DFT results

Compound; Space group; Case; Method; Result
barium strontium platinum boride (BaSrPt8B2); P6/mmm, No. 191; -; r²SCAN; electronic DOS at the Fermi energy 0.43 per eV per atom
cesium protactinium uranium oxide (Cs4Pa3UO12); Im-3m, No. 229; -; r²SCAN; "V_zz(Cs) -1.37 ×10²¹ V/m²; η_Q(Cs) 0.00; magnitude of C_Q(Cs) 0.114 MHz; maximum cesium nuclear quadrupole resonance (NQR) frequency 0.024 MHz; V_zz(U) 0.00 ×10²¹ V/m²"
Mg2In9Sn intermetallic; P4/mmm, No. 123; -; r²SCAN; "hyperbolic bandwidth 0.00 eV; average interband ε₂ between 800 and 2500 nm 98"
Hf2Ni9Cu; P4/mmm; -; r²SCAN; "density of states at the Fermi energy including spin-orbit interaction 0.56 per eV per atom; binding energy per atom relative to free atoms (SOC included) 5.04 eV per atom"
LaZn5Ga7 intermetallic; Imm2, No. 44; -; r²SCAN; "unscreened Drude plasma energy 6.29 eV; minimum unscreened ħω_p over polarizations 6.19 eV; lowest plasmon energy 13.32 eV; plasmonic figure of merit −ε′/ε″ at 633 nm 1.0; total solar absorptance of an opaque surface 19 %; daylight transmission at 10 nm thickness 12 %"
cesium sodium plutonium fluoride (CsNaPuF6); P-31c, No. 163; -; r2SCAN shifted to the HSE06 gap; "photon energy at which the direct absorption coefficient reaches 1 μm⁻¹ 6.81 eV; computed excess of the optical onset over the energy gap 2.82 eV; photon energy at which the direct absorption coefficient reaches 10 μm⁻¹ 8.04 eV; direct absorption coefficient at 589 nm 0.00 per μm; η_max of an ideal 0.5 μm thick solar cell (direct transitions only) 0.0 %"
La6SbAs5; C2/m, No. 12; antimony-121 Mössbauer spectra; r2SCAN+rVV10; "Sb isomer shift δ (vs. InSb) 0.98 mm/s; signed quadrupole coupling constant (QCC) of Sb -0.08 mm/s; V_zz(Sb) 0.193 ×10²¹ V/m²; η_Q(Sb) 0.59"
Rb2BaSnTe4; I-42m; -; r2SCAN+rVV10; "effective mass of electrons in the (001) plane 0.46 m0; electron effective mass along the c axis 0.37 m0"